[r2SCAN+rVV10] wurtzite-type Al₀.₇₅Sc₀.₂₅N with indium substituted on 4.17% of the cation sites, unstressed single-domain crystal, disorder represented by a single Al₃₄Sc₁₂In₂N₄₈ quasirandom cell (remark: this method missed its lab check): piezoelectric constant d33 = 13.5 pm/V, piezoelectric constant d31 = -5.2 pm/V, piezoelectric constant d15 = -2.8 pm/V, piezoelectric constant d33,f of a clamped film (along c) = 8.33 pm/V
[LAK on r2SCAN geometries] amorphous oxide with a metal composition of In:Ga:Zn = 1:1:4, Ga atom (bonded to 4 O; 3.44 Å from the defect) at interstitial H (charge -1; as a hydroxyl; nearest metals Zn at 2.4 Å, Zn at 2.4 Å, Ga at 3.1 Å, In at 3.4 Å and Ga at 3.4 Å) (remark: such values missed their lab check; a learned potential made the glass; metals trap two of the electrons, and in HSE06 such forms are almost never as stable as charge +1): quadrupole coupling C_Q of ⁷¹Ga = 25.7 MHz
[HSE06 on r2SCAN geometries] a-InGaZnO₄ cooled at a rate of 270 × 10¹² K/s, metal with a share of the trapped electrons at interstitial H (charge -1; with two electrons trapped on metals) (remark: such values missed their lab check, which had only other elements; a learned potential made the glass; some sites may ionize in a larger cell; some sites aren't minima in HSE06; some sites include a lasting rearrangement of the glass; most sites are probably less stable than at charge +1): size of the quadrupole coupling C_Q of ¹¹⁵In (mean over the 4 sites where it's bonded to 5 O) = 262 MHz
[optB88-vdW//rev-vdW-DF2] Si₂H₆* + Cl* → SiH₃SiH₂* + HCl* on Si-terminated Mo₃Si(110) (remark: not checked against measurements; an adsorbate has partly split): reaction energy (each species adsorbed separately) = 0.55 eV